DFT results

Task: estimate the r2SCAN result for kurgantaite (SrCaB5O9Cl·H2O).
Answer: hydrostatic pressure coefficient of the energy gap 67.9 meV/GPa, calculated ∂Eg/∂(ln V) -5.57 eV, calculated dE_g^dir/d ln V -5.36 eV and bulk modulus 82.1 GPa

Task: estimate the r²SCAN+rVV10 result for Br6K2U (space group P-31m).
Answer: electron effective mass mn* (density of states) 9.6 m₀, effective density of states in the conduction band at room temperature 7.5e+20 per cm³, energy of the next same-spin conduction band above the lowest conduction band 0.00 eV, separation between the spin-up and spin-down conduction band minima 0.88 eV, mh* 31 m₀ and DOS effective mass m*_DOS (holes) 11 m₀

Q: What does r2SCAN give for CrPtTa6 (space group I4/mmm)?
A: The Bader volume averaged over Ta sites is 16.5 Å^3, the Bader volume averaged over Cr sites is 13.8 Å^3 and the Bader volume averaged over Pt sites is 21.9 Å^3.

Q: What does r2SCAN give for CaCuF5 (space group C2/c)?
A: The elastic stiffness C46 is -12.7 GPa.

Task: estimate the r2SCAN result for FeLaMnSi2 (space group I-4m2).
Answer: mean atoms-in-molecules (AIM) charge on La 1.47 e, mean atoms-in-molecules (AIM) charge on Mn 0.36 e, mean atoms-in-molecules (AIM) charge on Fe 0.02 e and mean atoms-in-molecules (AIM) charge on Si -0.92 e

Task: estimate the r2SCAN result for GeS2Sr (space group Pm).
Answer: splitting of the top two valence bands 1.79 eV

Q: What does r2SCAN give for Lu3TaO7 (space group Pnma)?
A: The Bader volume averaged over Lu sites is 12.1 Å^3, the Bader volume averaged over Ta sites is 8.7 Å^3 and the Bader volume averaged over O sites is 13.5 Å^3.

Q: What does r²SCAN+U give for AcF6LiNi (space group P312)?
A: The Bader volume averaged over Li sites is 2.9 Å^3, the Bader volume averaged over Ni sites is 8.7 Å^3, the Bader volume averaged over Ac sites is 22.6 Å^3 and the Bader volume averaged over F sites is 15.0 Å^3.

Task: estimate the HSE06 result for Ir2Se5Sn (space group P2/m).
Answer: calculated electronic band gap 1.12 eV

Task: estimate the r2SCAN result for Ba8BiIn2 (space group C2/m).
Answer: μ0M 0.064 T and spin polarization at the Fermi level 79 %

Task: estimate the r²SCAN shifted to the HSE06 gap result for argyrodite Ag7PSe6.
Answer: α_dir(589 nm) 5.4 per μm and photovoltaic efficiency limit of a 0.5 μm film from direct optical transitions 30.7 %

Task: estimate the r²SCAN+rVV10 result for Sr2CaAgN (space group P4/mmm).
Answer: average imaginary part of the interband relative permittivity (800–2500 nm) 7.2

Q: What does r²SCAN shifted to the HSE06 gap give for CCsO3 (space group P2_1/c)?
A: The optical absorption edge at 1 μm⁻¹ (direct transitions only) is 6.53 eV, the calculated absorption onset energy minus bandgap is 0.03 eV, the optical absorption edge at 10 μm⁻¹ (direct transitions only) is 6.55 eV, the α_dir(589 nm) is 0.00 per μm and the photovoltaic efficiency limit of a 0.5 μm film from direct optical transitions is 0.0 %.

Task: estimate the r2SCAN result for As6BaCo10 (space group Pnma).
Answer: net magnetic moment μ 0.00 μ_B/atom

Q: What does HSE06 give for Ba2CeO6U (space group C2/m)?
A: The calculated lowest direct bandgap is 2.95 eV.

In experiments on BaO8P2Sn (C2/m), the optical gap is 3.65 eV (UV absorption edge, UV-Vis absorption).
Q: What does HSE06 give for BaO8P2Sn (space group P-3)?
A: The calculated electronic band gap is 5.96 eV.

Task: estimate the r2SCAN result for AlN2Zr3 (space group P6_3/mmc).
Answer: G 123 GPa, elastic modulus (E) 299 GPa, Poisson ratio (ν) 0.22, density ρ 6.11 g/cm3, bulk modulus 177 GPa and elastic anisotropy (universal index) 0.05

Q: What does r2SCAN give for CaCuGe2Mg (space group I-4m2)?
A: The average imaginary part of the interband relative permittivity (800–2500 nm) is 8.9.

Q: What does HSE06 give for C19H12ClF3O3 (space group P-1)?
A: The calculated lowest direct bandgap is 2.92 eV and the calculated band-gap energy (incl. SOC) is 2.86 eV.

Q: What does r²SCAN+U give for MoPO4 (space group Cmcm)?
A: The mean atomic volume is 11.8 A^3/atom.

Task: estimate the r²SCAN+rVV10 result for C12H20N2O5 (space group P-1).
Answer: mean atoms-in-molecules (AIM) charge on C 0.39 e, mean atoms-in-molecules (AIM) charge on H 0.20 e, mean atoms-in-molecules (AIM) charge on O -1.22 e and mean atoms-in-molecules (AIM) charge on N -1.30 e

Q: What does r2SCAN give for Cs3La2O6Y (space group C2/m)?
A: The hole effective mass mh* at 17° to the [10−1] axis is 1.8 m₀, the effective mass of holes in the b direction is 4.0 m₀ and the hole effective mass mh* at 10° to the [101] axis is 8.9 m₀.

Task: estimate the r2SCAN result for Al4CuY2Zn3 (space group P-4m2).
Answer: mean atoms-in-molecules (AIM) charge on Y 1.64 e, mean atoms-in-molecules (AIM) charge on Cu -1.44 e, mean atoms-in-molecules (AIM) charge on Zn -1.78 e and mean atoms-in-molecules (AIM) charge on Al 0.88 e

Q: What does r2SCAN give for Ag2CuPd (space group P4/mmm)?
A: The calculated electronic band gap is 0.00 eV.